Crystal  Symmetry  System  Method  Result
monoclinic AgZnGaS3  Cm  biaxially strained by +2% in the (001) plane  mBJ  electron effective mass 0.28 electron masses
rhombohedral ordered GaSe0.5S0.5  R3m  -  r2SCAN+D3(BJ)  hole mass (harmonic mean over directions) 0.396 m_e
BaYCu2Sn2  P-3m1  -  HSE06  computed band gap 0.00 eV
rhombohedral ordered MoSn0.5Si0.5  R3m  -  PBEsol  density of states within about 0.2 eV of the Fermi level 0.805 states/eV per atom; mean Fermi velocity 3.437 10⁵ m/s